tetragonal AuSb$_2$Sm (space group P4/nmm) by r2SCAN+rVV10 => PDOS(E$_F$) of samarium 5d orbitals per eV per atom of Sm 0.26, PDOS(E$_F$) of gold 5d orbitals per eV per atom of Au 0.073, PDOS(E$_F$) of antimony 5s orbitals per eV per atom of Sb 0.029, PDOS(E$_F$) of antimony 5p orbitals per eV per atom of Sb 0.36
LaRhCuGaSn (space group P4/nmm) by r2SCAN => PDOS(E$_F$) of tin 5s orbitals per eV per atom of Sn 0.029, PDOS(E$_F$) of tin 5p orbitals per eV per atom of Sn 0.26